Calculated properties

Formula & System & Functional & Remark & Result \\
\hline
gas-phase protolysis Ir(EtCp)(chd) + CH3OH → Ir(CH3O)(chd) + EtCpH & EtCpH: 1-ethylcyclopentadiene, chd: 1,3-cyclohexadiene & r2SCAN-D4//ωB97X-D3(BJ) & the same calculation in ωB97M-V missed its lab check on transition metals' reaction enthalpies & enthalpy change from reactants to products at 298 K 149.7 kJ/mol \\
amorphous In-Zn-O with In:Zn = 5:1 & 11 O atoms (those within 4 Å of the defect) at an O vacancy (charge +2; the missing O was bonded to 1 In and 2 Zn; nearest metals In at 2.4 Å, Zn at 2.4 Å, Zn at 2.7 Å, In at 3.6 Å and In at 3.7 Å) & r²SCAN & not checked against measurements; a learned potential made the glass; without the cell's charged background, about 0.2 eV higher per unit of positive charge & initial-state ⟨E$_B$(defect) − E$_B$(no defect)⟩ for the O 1s level of the same atoms 0.25 eV \\